DFT results

Formula & Symmetry & Method & Néel temperature that the spin dynamics takes [K] & Frequency of the highest magnons at 300 K [THz] & Width of the highest magnons' line at 300 K [THz] \\
\hline
BaFe2S4 & Cccm & UppASD on a fit to orders in HSE06 & 781 & 46.4 & 2.0 \\